Computed values

r2SCAN+rVV10 gives a (101)-oriented surface of Ba3P4 (Fdd2) a surface energy of 0.6 J/m².
the study of adsorption in BEEF-vdW (on RPBE's structures) gives a (10-13)-oriented surface of Ni2Si3 (P6_3/mmc) a spread of the adsorption energy of H over BEEF-vdW's ensemble of 0.07 eV, a spread of the adsorption energy of S over BEEF-vdW's ensemble of 0.16 eV and a spread of the adsorption energy of H less that of S over BEEF-vdW's ensemble of 0.21 eV.
DFT (r2SCAN) gives LaUO4 (I41/amd) a volume of 14 Å³ per atom.
DFT (r2SCAN) gives a (101)-oriented surface of MgIrGe (Pnma) an adsorption energy of H by r2SCAN of -0.86 eV, an adsorption energy of CO by r2SCAN of -2.139 eV and an adsorption energy of H less that of CO by r2SCAN of 1.28 eV.
DFT (r2SCAN) predicts that IrSi7O16 (C2) has a density of 2.91 g/cm³, an energy above competing phases of 124 meV/atom and a cohesive energy of 6.19 eV/atom.
DFT (r2SCAN) predicts that ordered Mg0.5Hg0.5Se0.5S0.5 (R3m) has an electronic permittivity by r2SCAN of 6.60.
r2SCAN+rVV10 gives a (100)-oriented surface of MgNb2O6 (magnesium metaniobate) (P4_2/mnm) a surface energy of 1.3 J/m².
DFT (r2SCAN) predicts that the (11-20) surface of CaZnPb (P63mc) has a work function of 3.7 eV.
DFT (r2SCAN) predicts that YZr15Si16 (Cm) has a bulk modulus of 144 GPa.
DFT (r2SCAN) predicts that CdHf6N4 (Cmcm) has a density of 13.21 g/cm³, an energy above competing phases of 109 meV/atom, a cohesive energy of 6.66 eV/atom and a states at Fermi level of 0.31 per eV per atom.
DFT (r2SCAN) predicts that Zr2Ni2GaSb (I-42d) has a volume of 18 Å³ per atom.
DFT (r2SCAN) predicts that a (310)-oriented surface of Ta3Co (Pm-3n) has a surface energy of 3.0 J/m².